Within DFT (PBEsol), the Mg(Li) defect in ordered Na₀.₅Li₀.₅NbO₃ (space group R3) (site fraction 1/4) (remark: doubtful) is found to have a substitution energy of -0.24 eV. Within MACE-MPA-0 (machine-learned potential), the As(S) defect (next to 2 Zr) in calcium zirconium sulfide (space group Pnma) (site fraction 1/24) is found to have a substitution energy of 2.07 eV. The Te(Se) defect in ordered MoS₁.₅Se₀.₅ (space group P-3m1) (site fraction 1/6) was studied in PBE+D3(BJ), where its substitution energy equals 0.81 eV. Cu substituting for Zn in HgZnS2 (space group R3m) (1 in 7) was studied in DFT-LDA (remark: doubtful: it includes the strain energy of another functional's geometry), where its substitution energy equals 1.50 eV. Rb substituting for Ba in Ba2NaOsO6 (space group Fm-3m) (1 in 8) was studied in PET-OMat-S (machine-learned potential), where its substitution energy equals 2.87 eV. Ba substituting for K in KMgP (space group P4/nmm) (1 in 8) was studied in DFT-LDA (remark: doubtful: it includes the strain energy of another functional's geometry), where its substitution energy equals 0.19 eV. Within PET-MAD-S 1.6+D3(BJ) (machine-learned potential), the Zr(Sc) defect (site 3 of 3) in Sc₃Zn₂InO₈ (space group Cm) (site fraction 1/6) is found to have a substitution energy of 0.98 eV. The Sb(Se) defect in HfSeTe (space group P3m1) (site fraction 1/9) was studied in PET-OMat-S (machine-learned potential) (remark: doubtful: it includes the strain energy of another functional's geometry), where its substitution energy equals 2.27 eV.